DFT results

r2SCAN meta-GGA run on NASICON-type SrZr4(PO4)6, (10-14) surface, top layer O, then ZrO, from the bulk band edges finished: electron affinity = 2.34 eV